triclinic ordered In₁.₅Ga₀.₅S₃ in P1, No. 1 by PET-OMat-S+D3(BJ) (machine-learned potential) (remark: doubtful: the cell and its end members may not have kept one structure) => energy of mixing from Ga2S3 and In2S3 in the Cc structure 18.01 meV/atom
InGaS3 in Cc by DFT (PBEsol) (remark: doubtful: the cell and its end members may not have kept one structure) => energy of mixing from Ga2S3 and In2S3 in the Cc structure 15.19 meV/atom